Crystal & Space group & System & Functional & Lattice thermal conductivity within one 100 nm grain (a) [W/(m K)] & Lattice thermal conductivity within one 100 nm grain (b) [W/(m K)] & Lattice thermal conductivity within one 100 nm grain (c) [W/(m K)] \\
\hline
triclinic Mg2MnSbO6 & No. 1 & T = 600 K & r2SCAN+U & 4.3 & 4.1 & 4.5 \\
triclinic Cs2Al2O(AsO4)2 & No. 2 & T = 300 K & r²SCAN & 1.3 & 1.4 & 0.69 \\
orthorhombic Sr4FeRuO8 & No. 65 & T = 600 K & r2SCAN+U & 2.0 & 1.7 & 2.0 \\
delafossite cuprous chromite & - & T = 600 K & r2SCAN+U & 14 & 14 & 18 \\